Simulation summary

crystal; case; theory; remark; result
H-Ge(111) surface with each top Ge atom singly terminated; etch step (*Ge)3GeH + HF(g) → (*Ge)2GeHF + *GeH (HF breaking the Ge-Ge back bond), periodic slab with a lateral area of 1.25 nm²; r²SCAN+rVV10; -; "zero-point energy correction to the barrier relative to the adsorbed reactant -0.10 eV; zero-point energy difference, transition state minus isolated reactants -0.06 eV; zero-point energy term in the adsorption energy of the pre-reaction complex 0.04 eV; vibrational zero-point correction to the product energy with respect to the infinitely separated reactants 0.01 eV"
o-Hf0.5Zr0.5O2(100) on a-SiO2; "Hf atom (bonded to 8 O at 2.07 to 2.51 Å; 1.1 Å into the orthorhombic Hf0.5Zr0.5O2 from the interface) in a stack"; PBEsol ΔSCF on HSE06 geometries; "atoms' shifts narrowly missed their lab check; one small model of the interface; the alloy is an ordered stand-in; the frozen core made Hf's shifts 21% too large in test molecules"; "ΔE_B(Hf 4f) relative to the average in the orthorhombic Hf0.5Zr0.5O2 interior 0.37 eV; initial-state part of the Hf 4f shift (relative to the mean line inside the orthorhombic Hf0.5Zr0.5O2) 0.27 eV; final-state (screening) part of the Hf 4f shift (relative to the mean line inside the orthorhombic Hf0.5Zr0.5O2) 0.10 eV"
clean iridium (111) surface; ordered monolayer of the phosphonic acid C12H27O3P (R-PO(OH)2 → RPO3H* + ½ H2, R = dodecyl); r²SCAN+rVV10 on rev-vdW-DF2 geometries; "not checked against measurements; a thicker slab probably binds a little more strongly; a small difference, which magnifies errors"; "incremental reaction energy per added molecule (3.93 → 4.49 nm⁻², negative if exothermic) -2.2 eV; incremental reaction energy per added molecule (4.49 → 5.24 nm⁻², negative if exothermic) -1.8 eV"
gaseous RhMe; name: methylrhodium; binary-encounter-Bethe (BEB) theory on Hartree-Fock orbitals with an ωB97M-V threshold; "not checked against measurements; Hartree-Fock's electronic state may differ from DFT's; a ground state's spin is unsure"; "total EI cross section (8 eV) 0.0349 Å²; total EI cross section (10 eV) 0.336 Å²; total EI cross section (12 eV) 0.960 Å²; total EI cross section (15 eV) 2.25 Å²; total EI cross section (20 eV) 4.40 Å²; total EI cross section (30 eV) 7.05 Å²"
amorphous oxide with a metal composition of In:Ga:Zn = 1:1:4; "metal with a share of the trapped electrons at interstitial H (charge -1; with two electrons trapped on metals)"; r²SCAN ΔSCF; "not checked against measurements; a learned potential made the glass; without the cell's charged background, about 0.2 eV higher per unit of positive charge; most sites may ionize in a larger cell; some sites include a lasting rearrangement of the glass; most sites are probably less stable than at charge +1"; "mean Zn 2p core-level binding-energy shift over 9 Zn sites (relative to the Zn mean in the defect-free film) -0.11 eV; minimum Zn 2p core-level binding-energy shift over 9 Zn sites (relative to the Zn mean in the defect-free film) -0.61 eV; Zn 2p core-level binding energy shift relative to the Zn average in the defect-free film (maximum over 9 sites where the atom is Zn) 0.27 eV"
short-circuited VN(111)/ZrO2(001)/VN(111) capacitor with a polar Pca2_1 film and N-terminated electrodes; d = 8 cation planes, B1-phase VN strained to be commensurate with the film, one domain, abrupt junctions, P referred to the cubic fluorite parent phase; PBEsol with a finer k-mesh on r²SCAN+rVV10 geometries; "the same calculation in r2SCAN+rVV10 missed its lab check; the electrode is strained by up to 5.0%; an electrode reconstructed; includes any change in the interface's bonding"; n-type SBH difference between polarization states (away from minus toward the electrode) -0.46 eV
O monovacancy close to the am-Al2O3/beta-Ga2O3(-201) heterointerface; layer: amorphous Al2O3, distance from interface 2: 1.0 Å, bonded atoms: 3 Al; TASK; "one site in one model; one charge is only metastable; a lower structure may be missing; the same calculation in HSE06 missed its lab check"; (+2/+1) CTL referenced to the VBM of β-Ga2O3 4.42 eV
the reaction CNH* → CN* + H* on Al-terminated Al3Ti(110); -; optB88-vdW//rev-vdW-DF2; not checked against measurements; reaction energy relative to isolated adsorbed species, without coadsorbate interactions -0.14 eV
N_O in a-InGaZnO4; on the oxygen site formerly bound to gallium at 1.86 Å, indium at 2.17 Å and zinc at 2.18 and 2.19 Å; DD-PBE0; "a learned potential made the glass; not checked against measurements, and a related check on crystals missed; a single hole may be bound too weakly; one site in one model"; correlation energy U -0.21 eV
CF2 adsorbed on fluorinated rutile TiO2(110), with 5.2 terminal F and 5.2 bridging F per nm²; coverage 0.87 per nm², intact; HSE06-D3//r²SCAN+rVV10; "not checked against measurements; depends on the slab's thickness; the surface is metastable, as it has a lower form; at best metastable, as a reacted form is lower in r2SCAN+rVV10"; adsorption energy E_ads (negative = exothermic) -0.19 eV
non-crystalline Al2O3 with 7.2 surface OH groups per square nanometer; SnCl4 adsorbed, lateral cell area: 1.11 nm²; HSE06-D3(BJ)//r²SCAN+rVV10; "not checked against measurements; one patch of a glass that a learned potential made; the slab has a lower form"; ΔE_ads for the molecularly adsorbed state (negative = stable) -1.65 eV
reaction Cu(P(CH3)3)(Cp)* → Cu(Cp)* + P(CH3)3* on Al-terminated θ-CuAl2(001); -; rev-vdW-DF2; this method missed its lab check; "activation barrier relative to the adsorbed reactant 0.35 eV; apparent activation barrier, referenced to the gas-phase reactant -1.41 eV"